Simulation summary

clean m-HfO<sub>2</sub>(-111), surface O atom (bonded to 2 Hf, and to Si of the adsorbate; 0.2 Å above the adsorbate-free surface's top heavy atom) beside the adsorbed product of the step SiCl4 → SiCl3* + Cl*, coverage 0.76 per nm²
functional: HSE06 ΔSCF on r2SCAN+rVV10 geometries
remark: its lab check passed, but had no case like this; the product may have lower forms
O 1s core ionization energy (relative to the vacuum level of the surface with no adsorbate, calibrated using one experimental peak): 536.93 eV
ΔBE(O 1s) vs. the substrate peak: 1.45 eV